Simulation summary

Q: What does r²SCAN+rVV10 give for C6H10CdCl4N2 [P2_1/c]?
A: The B/G is 3.09, the longitudinal speed of sound is 4.06 km/s, the transverse wave speed cT is 1.93 km/s, the vm is 2.17 km/s, the ΘD is 283 K and the glass limit of κ_lat is 0.84 W/m-K.

Q: What does DFT (r2SCAN) give for Ru3Ir5 [I-4m2] (remark: metallic, and in good metals electrons carry most of the heat)?
A: The B/G is 1.49, the longitudinal speed of sound is 6.05 km/s, the transverse wave speed cT is 3.60 km/s, the vm is 3.99 km/s, the ΘD is 494 K and the glass limit of κ_lat is 1.3 W/m-K.